Calculated properties

| Formula | System | Method | Remark | Thermodynamic threshold (T = 0 K) [eV] |
|---|---|---|---|---|
| gas-phase dissociative electron attachment e⁻ + Ni(OH)(dmamp) → Ni(OH) + dmamp⁻ | dmamp: 1-dimethylamino-2-methyl-2-propoxo | B2GP-PLYP-D3(BJ)//ωB97X-D3(BJ) | not checked against measurements; spin-contaminated; an electronic state is unsure | 3.03 |
| gas-phase dissociative ionization e⁻ + AlH(NMe2)2 → AlH(NMe2) + NMe2⁺ (rearranged) + 2 e⁻ | - | ωB97M-V//ωB97X-D3(BJ) | not checked against measurements | 9.75 |
| gas-phase dissociative ionization e⁻ + Cu(acac)(thf) → Cu(thf) + acac⁺ (rearranged) + 2 e⁻ | acac: acetylacetonato, thf: tetrahydrofuran | ωB97M-V//ωB97X-D3(BJ) | not checked against measurements | 12.28 |
| gas-phase ion-pair formation e⁻ + ZnMe(NMe2) → ZnMe⁻ + NMe2⁺ (rearranged) + e⁻ | - | ωB97M-V//ωB97X-D3(BJ) | not checked against measurements | 7.90 |
| the gas-phase dissociative ionization e⁻ + IrCp(vtms) → IrCp⁺ + SiMe3(vinyl) + 2 e⁻ | vtms: vinyltrimethylsilane | r2SCAN-D4//ωB97X-D3(BJ) | not checked against measurements | 10.06 |
| gas-phase dissociative ionization e⁻ + CrCp(CO)(NO) → CrCp(NO) + CO⁺ + 2 e⁻ | - | ωB97M-V//ωB97X-D3(BJ) | not checked against measurements; spin-contaminated; a ground state's spin is unsure | 15.42 |
| gas-phase dipolar dissociation e⁻ + SnF₄(NH₃) → SnF₄⁻ + NH₃⁺ + e⁻ | - | CCSD(T)//ωB97X-D3(BJ) | not checked against measurements | 8.97 |
| gas-phase dissociative ionization e⁻ + W(NMe2) → W + NMe2⁺ (rearranged) + 2 e⁻ | - | B2GP-PLYP-D3(BJ)//ωB97X-D3(BJ) | not checked against measurements; includes a large, rough spin-orbit shift; a ground state's spin is unsure | 9.50 |
| gas-phase dissociative ionization e⁻ + GaMe3(SMe2) → GaMe3⁺ + Me2S + 2 e⁻ | - | CCSD(T)//ωB97X-D3(BJ) | not checked against measurements | 9.25 |
| gas-phase dissociative ionization e⁻ + SbH2(NHtBu) → SbH2⁺ + NHtBu + 2 e⁻ | - | CCSD(T)//ωB97X-D3(BJ) | not checked against measurements | 10.96 |
| the gas-phase dissociative electron attachment e⁻ + NiCl2(NCMe) → NiCl(NCMe)⁻ (rearranged) + Cl | NCMe: acetonitrile | ωB97M-V//ωB97X-D3(BJ) | not checked against measurements; unsure, as CCSD(T) disagrees; the double hybrid and the other functionals disagree | 1.90 |
| gas-phase dissociative electron attachment e⁻ + Te(NH2)(OtBu) → Te(NH2) + OtBu⁻ | - | r2SCAN-D4//ωB97X-D3(BJ) | not checked against measurements | 0.50 |